O vacancy near the interface between amorphous Al₂O₃ and bixbyite In₂O₃(001), Al₂O₃ on top, 2.5 Å into the bixbyite In2O3 from interface 2, at a site bonded to 4 In, Fermi level at the VBM of bixbyite In2O3, against O2 molecules | DFT-HSE06 (remark: one site in one model; not checked against measurements) | ΔEf, charge state +2: -1.42 eV | ΔEf, charge state +1: 1.32 eV | ΔEf, charge state 0: 4.12 eV
Ge(100)(2×1)-H (one H atop each dimer atom) with 4.7 Br per nm² substituted for H, reaction H(surface) + 1/2 Br2(g) → Br(surface) + 1/2 H2(g), periodic surface cell, 1.28 nm² in area | HSE06//r2SCAN+rVV10 (remark: r2SCAN+rVV10 missed its lab check on metals) | average reaction energy from zero to this coverage: -1.16 eV